Computed values

## bare Pnma-NiSi(010) (shortest cell edge along b), surface Ni atom (bonded to 4 Si, and to S of the adsorbate; 0.1 Å above the adsorbate-free surface's top heavy atom) beside intact adsorbed COS, adsorbate coverage of 0.89 per nm²
r²SCAN ΔSCF on r²SCAN+rVV10 geometries results
remark: its lab check passed, but had no case like this; the thin slab distorts; the surface is metastable, as it has a lower form
core-level Ni 2p3/2 binding-energy shift (relative to the substrate's own line): -0.79 eV
initial-state part of the Ni 2p3/2 shift (relative to the substrate's own line): -0.78 eV
final-state (screening) part of the Ni 2p3/2 shift (relative to the substrate's own line): -0.01 eV

## bare NiAl(110), Ni atom (bonded to 4 C, and to 2 Ni and 2 Al of the surface) of intact adsorbed Ni(CO)4, coverage 1.08 per nm²
PBEsol ΔSCF on r²SCAN+rVV10 geometries results
remark: not checked against measurements; partly dissociated, with a bond stretched by over 18%; at best metastable, as a reacted form is lower; less sure for a transition metal in a compound
core-level Ni 2p3/2 binding-energy shift (relative to Ni bonded to 4 C in gaseous Ni(CO)4, after adding the adsorbate-free surface's work function): -2.81 eV

## bare (111)-oriented nickel surface, surface Ni atom (bonded to 12 Ni; 2.0 Å below the surface's top heavy atom; one of 16 alike)
r²SCAN ΔSCF on r²SCAN+rVV10 geometries results
remark: about the mean of a spin-split line
core-level Ni 2p3/2 binding-energy shift (relative to the substrate's own line): -0.09 eV
initial-state part of the Ni 2p3/2 shift (relative to the substrate's own line): 0.05 eV
final-state (screening) part of the Ni 2p3/2 shift (relative to the substrate's own line): -0.14 eV

## gaseous tetrakis(trifluorophosphine)nickel (Ni(PF3)4), Ni atom (bonded to 4 P), free molecule
RPBE ΔSCF on r²SCAN+rVV10 geometries results
remark: its lab check passed, but lacked some of these elements; less sure for a transition metal in a compound
core-level Ni 2p3/2 binding-energy shift (relative to Ni bonded to 4 C in gaseous Ni(CO)4): 0.09 eV